Calculated properties

Task: estimate the AM05 result for Na2CsAs (space group Fm-3m, no. 225).
Answer: volume per atom 28.9 Å3/atom

Q: What does DFT (r2SCAN) give for Cd3Se2Te (space group Imm2)?
A: The softest optical mode frequency at q = 0 (negative if unstable) is 37.85 cm⁻¹, the Tr(κL)/3 at 300 K is 4.947 W/(m·K) and the directionally averaged lattice thermal conductivity at 300 K without isotope scattering is 5.014 W/(m·K).